Simulation summary

compound & space group & functional & ⟨q$_{Bader}$⟩(Y) [e] & ⟨q$_{Bader}$⟩(Zr) [e] & ⟨q$_{Bader}$⟩(Te) [e] \\
\hline
Y2ZrTe4 & C2/m & r²SCAN+rVV10 & 1.74 & 1.43 & -1.23 \\